Computed values

With HSE06, we obtain for Si-site Ta in zinc blende SiGe (F-43m) (an ordered alloy, charge 0, spin 1/2, about D2d symmetry, nucleus: Ta with 4 Ge at 2.53 Å, part of the defect and with the most spin) (remark: transition-metal guests' couplings missed their lab check; much of the isotropic part may be the PAW potential's error; the PAW potential made test molecules' isotropic parts too large; the orbital term is left out, and may be large; the isotropic part lacks core polarization; in a test radical the isotropic part was over 25% off the all-electron value) an A_iso(¹⁸¹Ta) of -113 MHz. With PBEsol on HSE06 geometries, we obtain for Al on Hf's site next to Ta on Hf's site in HfO2 (Pca21) (charge -1, spin 1/2, about C1 symmetry, nucleus: Ta with 7 O at 1.97 to 2.33 Å, part of the defect and with the most spin) (remark: transition-metal guests' couplings missed their lab check; much of the isotropic part may be the PAW potential's error; the PAW potential made test molecules' isotropic parts too large; the electron may be partly the host's own; the orbital term is left out, and may be large; the isotropic part lacks core polarization) an A_iso(¹⁸¹Ta) of -277 MHz.